GGA-PBEsol gives rutile niobium dioxide (#136) (remark: doubtful: it includes the strain energy of another functional's geometry) a ΔHf of -2.6 eV per atom. In the lab, it shows a formation enthalpy of -797 kJ/mol (rutile type).
rev-vdW-DF2 gives WMoSe4 (tungsten molybdenum selenide) (#51) a ΔHf of -0.6 eV per atom.